Mo2TaS6 (C2/m); DFT-r2SCAN; density of states within about 0.2 eV of the Fermi energy: 0.167 states/eV per atom
NpPd2Si2 (I4/mmm), (110)-plane biaxial strain: +3.6%; DFT (LDA) (remark: not the ground state); density of states within about 0.2 eV of the Fermi energy: 2.029 states/eV per atom; spin polarization P close to the Fermi level: 73.67 %; largest local magnetic moment (spin contribution): 3.404 μB
SrPtSi3 (I4mm); DFT (LDA); density of states within about 0.2 eV of the Fermi energy: 0.298 states/eV per atom
ZnAuSb (P63mc), (0001)-plane biaxial strain: +3%; DFT-PBEsol; density of states within about 0.2 eV of the Fermi energy: 0.317 states/eV per atom; average of the two in-plane principal stresses (tension taken as positive): 1.184 GPa
Ti3Ga4 (Immm); DFT-r2SCAN; density of states within about 0.2 eV of the Fermi energy: 0.474 states/eV per atom
ScZr2Au3Al3 (Amm2), (001)-plane biaxial strain: -1%; DFT-r2SCAN; density of states within about 0.2 eV of the Fermi energy: 0.353 states/eV per atom; elastic strain energy: 2.558 meV/atom; average of the two in-plane principal stresses (tension taken as positive): -2.318 GPa
V5Ge (Cmmm), +0.75% biaxial strain in the (100) plane; mBEEF; density of states within about 0.2 eV of the Fermi energy: 0.882 states/eV per atom
Fe2Co2Pd3 (R3m), (0001)-plane biaxial strain: +0.8%; DFT-r2SCAN; density of states within about 0.2 eV of the Fermi energy: 0.611 states/eV per atom; spin polarization P close to the Fermi level: -51.92 %; largest local magnetic moment (spin contribution): 3.189 μB; elastic strain energy: 1.558 meV/atom; average of the two in-plane principal stresses (tension taken as positive): 2.390 GPa
Ir8Ge (I4/mmm), (110)-plane biaxial strain: +3%; DFT-PBEsol; density of states within about 0.2 eV of the Fermi energy: 1.128 states/eV per atom; elastic strain energy: 27.71 meV/atom; average of the two in-plane principal stresses (tension taken as positive): 10.08 GPa
Pt4GeTe5 (R-3m); DFT-r2SCAN; density of states within about 0.2 eV of the Fermi energy: 0.419 states/eV per atom; Hill shear modulus: 43.57 GPa; Hill Young's modulus EH: 114.9 GPa; C11: 162.9 GPa; C12: 66.78 GPa; C13: 88.45 GPa
Ti3C2N (Immm), 6 GPa; AM05; density of states within about 0.2 eV of the Fermi energy: 0.259 states/eV per atom
post-perovskite Fe2O3 (Cmcm); DFT (LDA); density of states within about 0.2 eV of the Fermi energy: 1.217 states/eV per atom; spin polarization P close to the Fermi level: -45.74 %; largest local magnetic moment (spin contribution): 3.641 μB; vs experiment: Fe2O3 (α, corundum, R-3c): ordered moment = 5 μB (for Fe, approximate, neutron diffraction)
Ag9Cu (Pmmm); DFT-r2SCAN (remark: doubtful: the k-mesh, or the interpolation on it, may be too coarse); density of states within about 0.2 eV of the Fermi energy: 0.243 states/eV per atom
Cr7Ga3 (C2/m); DFT-PBEsol (remark: doubtful); density of states within about 0.2 eV of the Fermi energy: 0.542 states/eV per atom; spin polarization P close to the Fermi level: -13.51 %; largest local magnetic moment (spin contribution): 1.833 μB
Hf2W7 (P-3m1), (0001)-plane biaxial strain: -2%; DFT-r2SCAN; density of states within about 0.2 eV of the Fermi energy: 0.652 states/eV per atom; elastic strain energy: 13.70 meV/atom; average of the two in-plane principal stresses (tension taken as positive): -6.636 GPa
ReMoSe4 (Cmm2); DFT (LDA); density of states within about 0.2 eV of the Fermi energy: 0.472 states/eV per atom
Mg2Hf2Sc (I4/mmm); optPBE-vdW; density of states within about 0.2 eV of the Fermi energy: 0.916 states/eV per atom
NbHfSTe3 (P3m1); r²SCAN+rVV10; density of states within about 0.2 eV of the Fermi energy: 0.650 states/eV per atom
HfZrTiRuN4 (P2/m), (001)-plane biaxial strain: +3%; DFT-r2SCAN; density of states within about 0.2 eV of the Fermi energy: 0.736 states/eV per atom; elastic strain energy: 23.39 meV/atom; average of the two in-plane principal stresses (tension taken as positive): 11.56 GPa
Ta3Mo5 (Imm2), (100)-plane biaxial strain: +1%; OFR2; density of states within about 0.2 eV of the Fermi energy: 0.516 states/eV per atom
Ag2CuSbTe4 (I-4); DFT-PBEsol; density of states within about 0.2 eV of the Fermi energy: 0.281 states/eV per atom
TiVN2 (C2/m), ε = +1.5% along [001], all other strain components zero; LAK; density of states within about 0.2 eV of the Fermi energy: 0.313 states/eV per atom
HfSn2Te6 (C2/m), ε = -1.5% along [001], all other strain components zero; MS-B86bl (remark: doubtful); density of states within about 0.2 eV of the Fermi energy: 0.489 states/eV per atom
MoAl2 (P6422); optB86b-vdW; density of states within about 0.2 eV of the Fermi energy: 0.772 states/eV per atom